Crystal & Symmetry & System & Functional & Remark & Result \\
\hline
gas-phase dissociative electron attachment e⁻ + Zn(Me-amd)2 → Zn(Me-amd)⁻ (rearranged) + Me-amd & - & Me-amd: N,N'-dimethylacetamidinato & r2SCAN-D4//ωB97X-D3(BJ) & not checked against measurements & thermochemical threshold energy at 0 K 2.21 eV \\
an adlayer of CN on Ni/Si-terminated NiSi(010) (axes b < a < c) & - & 1.16 nm² cell & rev-vdW-DF2 & not checked against measurements; the surface itself rearranges; may be far too high, as forms that rebuild the surface were set aside & mean formation energy per adsorbate (13.9 per nm², against CH4(g), NH3(g) and H2(g)) 2.96 eV \\
the gas-phase dissociation MoCl3(OMe) → MoCl3 + OCH3 & - & - & r2SCAN-D4//ωB97X-D3(BJ) & not checked against measurements & bond dissociation energy at 0 K 3.32 eV \\
gas-phase dissociative ionization e⁻ + SnMe3(OCH2CF3) → SnMe2(OCH2CF3) + CH3⁺ + 2 e⁻ & - & - & PBE0-D3(BJ)//ωB97X-D3(BJ) & not checked against measurements & thermochemical threshold energy at 0 K 12.85 eV \\
beta-Si3N4 & P63/m & C on Si's site next to interstitial H, charge +1, atom: N with 1 H at 1.01 Å and 2 Si at 1.70 Å, 1.0 Å from the defect & r2SCAN ΔSCF & such values missed their lab check & core-level N 1s binding-energy shift (relative to the same site in the perfect crystal) 0.37 eV; core-level N 1s binding-energy shift (relative to the mean over N's sites in the perfect crystal) 0.07 eV; initial-state part of the N 1s shift (relative to the same site in the perfect crystal) 0.09 eV; final-state (screening) part of the N 1s shift (relative to the same site in the perfect crystal) 0.28 eV \\
breakup of the free negative ion CrOF4⁻ into CrF4⁻ and O fragments & - & - & ωB97M-V//ωB97X-D3(BJ) & not checked against measurements; far from the other functionals & dissociation energy at 0 K 3.35 eV \\
S adsorbed on Cu(110) & - & sulfur in the energetically favored site, area density 1.8 nm⁻² & rev-vdW-DF2 & - & largest displacement of a host atom 0.15 Å; strain energy of the host lattice 0.14 eV \\
cubic ruthenium aluminide (RuAl) & No. 221 & chlorine trapped by the aluminum vacancy & PBEsol on rescaled r2SCAN geometries & not checked against measurements; the lone vacancy reconstructs, with one Ru atom moved from its own site to a site of Al & log10 of the vacancies per host atom needed to trap half of the Cl (100 °C) -59.7; log10 of the vacancies per host atom needed to trap half of the Cl (400 °C) -33.1; log10 of the vacancies per host atom needed to trap half of the Cl (800 °C) -20.8 \\
bare Mo(110) & - & intact adsorbed InMe3, coverage 0.89 per nm² & r2SCAN on r2SCAN+rVV10 geometries & partly dissociated, with a bond stretched by over 18%; at best metastable, as a reacted form is lower & work function with the adsorbate 4.43 eV \\
SiH2N(CH3)2/NbSi2(10-12) (Si-terminated) & - & - & r2SCAN+rVV10//rev-vdW-DF2 & the same calculation in rev-vdW-DF2 missed its lab check & formation energy (against CH4(g), NH3(g), SiH4(g) and H2(g)) 0.03 eV \\
Si(100) 2×1 with both atoms of every dimer bearing one H, and Br in place of 1.7 H per nm² & - & removal of one surface atom as SiBr2(g), periodic surface cell, 1.18 nm² in area & rev-vdW-DF2//r2SCAN+rVV10 & not checked against measurements; an upper bound & removal energy (at the easiest site found, with any ligands taken from the surface) 5.45 eV \\
the gas-phase ion-pair formation e⁻ + HfCl3(NH2) → HfCl3⁺ + NH2⁻ + e⁻ & - & - & B2GP-PLYP-D3(BJ)//ωB97X-D3(BJ) & not checked against measurements & thermochemical threshold energy at 0 K 11.77 eV \\